When Mg2ZnGa (Amm2) is calculated with r2SCAN, the E_f is -0.1 eV atom⁻¹.